DFT results

crystal	symmetry	theory	result
tetragonal CsTlPo4	P4/mmm	r2SCAN+rVV10	formation energy -0.4 eV/atom
trigonal Ti4Tc2C5	P-3m1	r²SCAN	crystal density 6.46 g/cm^3; cohesive energy (E_coh) 7.04 eV/atom; N(E_F) 0.271 per eV per atom